First-principles data

B2 MgAg by DFT-LDA → density of states within about 0.2 eV of the Fermi level 0.280 states/eV per atom, mean Fermi velocity 12.74 10⁵ m/s
Heusler LiNi2Sn, (110) surface, 8.5 Å film by DFT-LDA (remark: doubtful: it includes the strain energy of another functional's geometry) → surface energy 1.3 J/m2
In3Ga3As4PSb (Pm) by HSE03 (remark: doubtful: the step to a band edge, which was taken from another method's bands, may not hold here) → theoretical band gap 0.0 eV
alpha-tin, (311) surface, 11.8 Å film, hydrogen-capped by DFT (PBE) → surface energy relative to the bulk and H2 molecules 0.603 J/m²
titanium tin selenide TiSn2Se6 (C2/m), nanosheet, 2 layers by PBE+D3(BJ) → cleavage energy 0.4 J/m2
zirconium nitride (P63/mmc), point defect B_N, under +0.8% of biaxial strain in the (0001) plane, 1 in 18 by WC → density of states within about 0.4 eV of the Fermi level 0.283 states/eV per atom
Cd2Zn3S5 (Cm), neutral Cd interstitial, 30-atom cell by HSE06@PBE → theoretical widest gap near the Fermi level 1.445 eV, theoretical gap between filled and empty levels 1.103 eV
rock-salt YAs (Fm-3m), neutral Y interstitial, 32-atom cell by LAK → density of states within about 0.4 eV of the Fermi level 0.200 states/eV per atom
Cs2BrI (P4/mmm), (110) surface, 15.5 Å film by PBE+SOC → ionization energy 4.9 eV
Si4Ge2CSn (P3m1) by DFT (PBEsol) → density 4.125 g/cm³, mean distance to the nearest neighbour 2.285 Å, lattice constant a 3.763 Å, lattice constant c 12.75 Å, mean distance from Ge to its 4 nearest neighbours 2.422 Å, mean distance from C to its 4 nearest neighbours 2.214 Å
potassium magnesium antimonide KMgSb (P63mc), (10-10) surface, 8.3 Å film by DFT (PBEsol) → mean distance to the nearest neighbour 2.947 Å, distance between the film's outermost nuclei 8.140 Å, shortest distance between two atoms 2.749 Å
Al2CS (R3m), (11-20) surface, 6.9 Å film by DFT (PBE) → theoretical band gap 1.1 eV